Computed values

Crystal, Symmetry, Case, Method, Remark, Result, experiment
Pr3CuSi3, Imm2, -, PBEsol, 4f moments left out, net magnetization 0.00 μB per atom, -
Ag₈Ge₃Hg₄NiO₁₆, "P1, triclinic", -, HSE06, -, calculated Eg^dir 0.87 eV, -
C₂LaNaO₆ (112), "Pmc2₁, orthorhombic", -, r²SCAN, -, surface formation energy 0.66 J/m2, -
Hf2Zr2Al3, P6/mmm, "(0001) surface, slab: large", r²SCAN, -, H adsorption energy (r2SCAN) -1.193 eV, -
F₂LuO₂Y, "R3m, rhombohedral", -, r²SCAN, -, formation energy -4.17 eV per atom, -
As₂Ni₄Sr, "R3̄m, rhombohedral", -, r2SCAN+rVV10, -, formation energy -0.51 eV per atom, -
CoGaRu₃, "Cm, monoclinic", -, r²SCAN, -, ρ 10.90 g/cm^3; E_hull (compound itself excluded from the hull) 191 meV per atom; cohesive energy Ec 5.23 eV per atom; D(EF) 0.78 per eV per atom, -
CaLi₂O₂, "P3̄m1, trigonal", -, HSE06, -, calculated Eg^dir 6.65 eV; ρ 2.74 g/cm^3; E_hull (compound itself excluded from the hull) 27 meV per atom, -
CuNiSb₂ (022̄1), "P3̄m1, trigonal", without spin polarization, r²SCAN, -, electron work function 4.62 eV, -
high-temperature Ge₃Ru₂, -, -, G0W0 with spin-orbit coupling, -, calculated energy band gap 0.80 eV, "band gap = 0.34 eV (tetragonal high-temperature phase, high-temperature phase, gap derived from resistivity, resistivity vs temperature)"
SrCa(O2)2, C2/m, -, r²SCAN, -, electronic part of the relative permittivity at the r²SCAN level 3.17, -
Rb2Mn3S4, Ibam, -, r2SCAN+rVV10, -, formation energy -1.31 eV per atom, -
Na2CN2, C2/m, -, r²SCAN, -, formation energy -0.59 eV per atom, -
AgPdSc₂ (102), "P4/mmm, tetragonal", -, r²SCAN, -, electron work function 3.55 eV, -
CoV, "Pm3̄m, cubic", -, r²SCAN, -, modulus of rigidity 105 GPa; Young's modulus 270 GPa, -
Al₂CaO₇Sb₂, "R32, rhombohedral", -, r2SCAN+rVV10, -, V/N 14.9 Å³ per atom, -